crystal  symmetry  system  theory  result
Au2Zr  I4/mmm, no. 139  -  r2SCAN+rVV10  elongation of the equilibrium shape 1.22; flatness of the equilibrium shape 1; share of the equilibrium shape on its main form of face 48 %; mean surface energy of the equilibrium shape 1.72 J/m²; formation energy of a 5 nm particle -0.380 eV per atom; sphericity of the equilibrium shape 0.92
In3AgAs2Se2  P-4m2, no. 115  -  HSE06+D3  calculated band gap 0.61 eV
Sn2Sr3O7  Cmc21, no. 36  -  r²SCAN  bulk modulus 137 GPa
Hf3GaN4  Pm-3m, no. 221  -  r2SCAN+rVV10  density 12.06 g/cm³; energy above competing phases 246 meV/atom; cohesive energy 6.74 eV/atom; states at Fermi level 0.24 per eV per atom
ordered W0.125Mo0.875F6(111) surface  Im-3m, no. 229  -  r2SCAN+rVV10  surface energy 0.03 J/m²
MnScSi  Pnma, no. 62  -  r²SCAN  energy of formation -0.68 eV per atom
Ag5Y2  Ibam, no. 72  -  r²SCAN  volume 21.1 Å³ per atom
CsCu5S3  Pmma  -  r²SCAN  density 5.39 g/cm³; energy above competing phases 11 meV/atom; cohesive energy 3.70 eV/atom
NiAs-type BiPt  -  H_i defect  r²SCAN  binding energy of one added H atom -0.74 eV; volume that one added H atom takes up 8.1 Å³; change of the cell's net moment with one H atom added 0.00 μB
InCd4Ag7Ge4S16  P1, no. 1  -  r2SCANh  volume 23.3 Å³ per atom
Ba2Zn3Ge5  Ibam  -  r²SCAN  volume 22.2 Å³ per atom
CaPdIn5  P4/mmm  (001) surface  r²SCAN  surface energy 0.65 J/m²